Calculated properties

- gas-phase dissociative electron attachment e⁻ + Me2S2 → CH3SS⁻ + CH3, parent molecule: dimethyl disulfide: CCSD(T)//ωB97X-D3(BJ) (remark: not checked against measurements) thermodynamic threshold (T = 0 K) 0.73 eV
- TiSi2 [Fddd], interstitial He, another low site, He next to 2 Ti and 1 Si, 1.34 Å from the nearest ideal Si site: PBEsol on rescaled r2SCAN geometries (remark: not checked against measurements) relative energy E_rel with respect to the site most favoured by r2SCAN (He with 1 Ti and 2 Si neighbours, host Si pushed off its lattice site, no zero-point correction) -0.10 eV
- the fcc Ir(001) / 3.4 O atoms per nm² / fcc Ir(001) junction, listed from the bottom up, close-packed rows parallel: DFT (r2SCAN) (remark: an idealized interface) mean net atomic charge of interlayer O (Bader analysis) -0.85 e, nearest-neighbor O-Ir distance (shortest) 1.97 Å
- amorphous oxide with a metal composition of In:Ga:Zn = 1:3:2, Zn atom (neighbours O at 1.92, 2.01, 2.03 and 2.25 Å; H at 1.60 Å; nearest metal Zn at 2.81 Å; 1.6 Å from the defect) at interstitial H (charge 0; as H on metal; nearest metals Zn at 1.6 Å, Ga at 2.5 Å, Zn at 2.8 Å, Ga at 3.0 Å and In at 3.2 Å): LAK on r2SCAN geometries (remark: a learned potential made the glass; the structure isn't a minimum in HSE06; the isotropic part lacks core polarization; this form is never the stable one in HSE06) ⁶⁷Zn isotropic hyperfine parameter A_iso 15.7 MHz, principal value of A(⁶⁷Zn) with the smallest magnitude -11.3 MHz, intermediate-magnitude principal component of the zinc-67 hyperfine interaction 11.7 MHz, largest-magnitude principal value of the ⁶⁷Zn hyperfine tensor 46.6 MHz
- bixbyite In2O3 [Ia-3], F on O's site next to interstitial F, in its lowest form at each charge: hybrid DFT (HSE06) (remark: the supercell may bias an open shell's anisotropy; not checked against measurements) lowest of the three principal elastic dipole components, charge +1, Fermi level pinned to the VBM (positive = lattice dilation) 5.8 eV, elastic dipole P_mid (intermediate eigenvalue, positive for outward expansion of the crystal), charge +1, E_F = VBM 10.2 eV, maximum principal elastic dipole, charge +1, E_F − E_VBM = 0 (positive for expansion) 13.8 eV
- wet-etch step in which aqueous HF2⁻ breaks the Ge-Sn bond of the GeSn cluster model Ge(OH)3-SnH3, plus 3 explicit H2O, etchant conc. 1 M, proceeding associatively: r2SCAN-D4/SMD//B3LYP-D4 (remark: this method missed its lab check) ΔG_RC relative to isolated reactants (T = 25 °C) 12.4 kJ mol⁻¹, activation free energy from the separated reactants to the first transition state (Ge–F bond formation) at 25 °C 36.6 kJ mol⁻¹, G_rel of the 1st intermediate (adduct, T = 25 °C, referenced to separated reactants) 29.9 kJ mol⁻¹, ΔG of TS2 vs. separated reactants (Ge–Sn cleavage, 25 °C) 94.9 kJ mol⁻¹, Gibbs energy of the 2nd intermediate with respect to the infinitely separated reactants at 25 °C (bond ruptured, new group attached to the centre) 78.9 kJ mol⁻¹, Gibbs energy at 25 °C of the third activated complex (formation of the Ge–F bond and transfer of hydrogen) taking the separated reactants as zero 91.2 kJ mol⁻¹
- CH3CHCH2N(CH3)CH3 adsorbed on Ni/Si-terminated NiSi(111): rev-vdW-DF2 (remark: this method missed its lab check) formation energy relative to CH4(g), NH3(g) and H2(g) 2.48 eV
- HfOsGe [P-62m, No. 189], r2SCAN-optimized geometry: r2SCAN + Boltzmann transport with a constant mean free path (remark: this method missed its lab check; so anisotropic that a polycrystal's value can lie far from the mean) Hall carrier concentration n_H at 295 K (from the magnitude of the mean R_H) 0.796 ×10²² cm⁻³, Hall mobility at 295 K normalized to a 1 nm mean free path 4.89 cm²/(V s)
- α-cristobalite SiO2(101) surface with 2.4 OSi(CH3)3 and 2.4 OH groups per nm², F atom (in F3Si; bonded to Si; one of 3 alike) of reacted SiF4 (split into CH3F3Si (with CH3 from the slab, with no bond to the surface) and F (on Si)), at a coverage of 0.61/nm²: r2SCAN+rVV10 (remark: one of several forms of this termination; other products may be lower) length of the F–Si bond 1.58 Å, perpendicular height above the outermost heavy atom of the adsorbate-free substrate 1.6 Å
- amorphous oxide with a metal composition of In:Ga:Zn = 2:1:1, In atom (bonded to 4 O; to 6 O without the defect; 2.68 Å from the defect) at an O vacancy (charge +2; the missing O was bonded to 2 In and 1 Ga; nearest metals In at 2.2 Å, Ga at 2.7 Å, Zn at 2.7 Å, In at 2.7 Å and Zn at 3.0 Å): HSE06 on r2SCAN geometries (remark: such values missed their lab check, which had only other elements; a learned potential made the glass) C_Q (e²qQ/h) of ¹¹⁵In 281 MHz
- zinc-blende Si0.5Ge0.5, B incorporated on the Si sublattice complexed with a vacancy on the Si sublattice, an ordered alloy, charge -1, Cs symmetry, local vibrational mode: the 3rd highest of 3, mainly a stretch of Ge-B: RPBE at r2SCAN's lattice (remark: another spin is lower in r2SCAN) vibrational wavenumber in the harmonic approximation using a cell with 64 sites and a single k point 503 cm⁻¹
- a regular O atom (as a self-trapping site) near the interface of amorphous HfO2 on amorphous In3GaZn2O8, 5.3 Å into the amorphous HfO2 from interface 2, at a site bonded to 2 Hf, Fermi level at the VBM of amorphous In3GaZn2O8: HISS (remark: one site in one model; the carrier is trapped on other atoms nearby; not checked against measurements) charge-state +1 formation energy measured from the as-built neutral site -1.15 eV
- clean Mo(110) single-crystal surface, ordered monolayer of the carboxylic acid C11H5F17O2 (R-COOH → RCOO* + ½ H2, R = 1H,1H,2H,2H-perfluorodecyl), packing density 2.86 molecules/nm², 1 per supercell: optB88-vdW on rev-vdW-DF2 geometries (remark: this kind of calculation missed its lab check; such changes were mostly too negative; noisy by about 0.05 eV; a carboxylate has bent over, and binds through its carbon too) ΔΦ 0.75 eV
- atomic H adsorbed on Si(110), with one H on each top Si atom, coverage 0.80 per nm², reacted: H2 (with H from the surface, unbound): r2SCAN+rVV10 (remark: not checked against measurements; other products may be lower) ΔE_ads, reactive, from the gas phase (exothermic < 0) -1.21 eV
- InGaZnO4 (amorphous), In atom (with a share of the trapped electrons; neighbours O at 2.12, 2.16, 2.29 and 2.34 Å; nearest metal In at 2.75 Å; 3.36 Å from the defect) at interstitial H (charge -1; as a hydroxyl; nearest metals Zn at 2.4 Å, Ga at 2.4 Å, Zn at 2.5 Å, In at 2.7 Å and In at 2.8 Å): LAK on r2SCAN geometries (remark: such values missed their lab check, which had only other elements; a learned potential made the glass; metals trap two of the electrons, and in HSE06 such forms are almost never as stable as charge +1) C_Q (e²qQ/h) of ¹¹⁵In -277 MHz, EFG asymmetry parameter η 0.50
- beta-silicon nitride, interstitial Ti atom, charge 0, spin 1, about Ci symmetry, nucleus: Si with 4 N at 1.72 to 1.76 Å, 2.8 Å from the atom with the most spin, mean of 2 alike: hybrid DFT (HSE06) (remark: this charge is never the stable one) atomic spin population (Voronoi partitioning) 0.028 electrons, s contribution to the site's PAW-sphere spin magnetisation -0.001 electrons, net p-electron spin within the atom's projector augmented-wave sphere 0.004 electrons, d-orbital spin population in the atom's PAW sphere 0.006 electrons